Computed values

BiInSe3 [Pnma], (010) surface, 8.2 Å film by HSE06 → conduction band minimum below the vacuum level 4.12 eV
tetragonal scandium sulfide (Sc$_2$S) [P4/nmm, No. 129], V$_{\mathrm{Sc}}$ (q = 0) (5-fold site), supercell size: 24 atoms by r²SCAN → density of states within about 0.4 eV of the Fermi energy 0.714 states/eV per atom